Simulation summary

| crystal | space group | case | functional | result |
|---|---|---|---|---|
| CaTiO3 (calcium titanium oxide) | R-3 | (10-11) facet, 4.4 Å thick film | PET-OMAD-S (machine-learned potential) | specific surface energy 0.9 J/m^2 |
| GaAl3As2PBi | Cm | - | HSE | volume 24 Å^3/atom |
| MgCd4Hg3S8 (magnesium cadmium mercury sulfide) | P3m1 | Zn(Hg) (site 3 of 3), 1-in-9 replacement | HSE | calculated largest spacing between adjacent energy levels near the Fermi level 1.456 eV; calculated ε(lowest unoccupied) − ε(highest occupied) 1.456 eV |
| GaAl3P2As2 | P3m1 | (11-20) facet, 5.9 Å thick film | HISS | CBM depth below vacuum 4.3 eV |